With r²SCAN, we obtain for InAg5Mg2 in Pbam a reflectance (450 nm) of 75 %, a reflectance (550 nm) of 75 %, a reflectance (633 nm) of 75 % and a reflectance (650 nm) of 75 %.
Calculations on TiCrMnIr in F-43m with r²SCAN yield a reflectance (450 nm) of 55 %, a reflectance (550 nm) of 59 %, a reflectance (633 nm) of 57 % and a reflectance (650 nm) of 56 %.
Calculations on Cu2CaBaP2 in P-3m1 with r²SCAN yield a reflectance (450 nm) of 41 %, a reflectance (550 nm) of 40 %, a reflectance (633 nm) of 38 % and a reflectance (650 nm) of 38 %.
With r²SCAN+rVV10, we obtain for Ag2BaAsSe4 in I222 a reflectance (450 nm) of 24 %, a reflectance (550 nm) of 30 %, a reflectance (633 nm) of 34 % and a reflectance (650 nm) of 35 %.
With r²SCAN+rVV10, we obtain for CaSrAs2 in P-62m a reflectance (450 nm) of 33 %, a reflectance (550 nm) of 37 %, a reflectance (633 nm) of 37 % and a reflectance (650 nm) of 36 %.
With r²SCAN, we obtain for Ag3MgCa4 in P4/mmm a reflectance (450 nm) of 47 %, a reflectance (550 nm) of 60 %, a reflectance (633 nm) of 63 % and a reflectance (650 nm) of 64 %.
Calculations on Al2CuNi in Fm-3m with r²SCAN yield a reflectance (450 nm) of 66 %, a reflectance (550 nm) of 58 %, a reflectance (633 nm) of 54 % and a reflectance (650 nm) of 53 %.
Calculations on Ti2Ta2Nb5 in P-1 with r²SCAN yield a reflectance (450 nm) of 50 %, a reflectance (550 nm) of 49 %, a reflectance (633 nm) of 56 % and a reflectance (650 nm) of 59 %.
Calculations on PtNb2Ti in Ama2 with r²SCAN yield a reflectance (450 nm) of 63 %, a reflectance (550 nm) of 67 %, a reflectance (633 nm) of 67 % and a reflectance (650 nm) of 67 %.
With r²SCAN, we obtain for InRh3La2Ge4 in P-4m2 a reflectance (450 nm) of 44 %, a reflectance (550 nm) of 44 %, a reflectance (633 nm) of 43 % and a reflectance (650 nm) of 44 %.
With r²SCAN, we obtain for Cu4Pt4Mn in I4/mmm a reflectance (450 nm) of 56 %, a reflectance (550 nm) of 61 %, a reflectance (633 nm) of 63 % and a reflectance (650 nm) of 64 %.
With r²SCAN, we obtain for Ag4Mg5Sr2 in Immm a reflectance (450 nm) of 73 %, a reflectance (550 nm) of 78 %, a reflectance (633 nm) of 80 % and a reflectance (650 nm) of 81 %.